First-principles data

Compound, Symmetry, Case, Functional, Remark, Density of states N(E) averaged over approximately EF ± 0.2 eV [states/eV per atom]
In5Se(0 1 0) slab, No. 8, 7.7 Å film, DFT-PBEsol, "doubtful: the cells may differ in a second way, such as a distortion that only some of them made, so their differences needn't come from the stated change", 0.321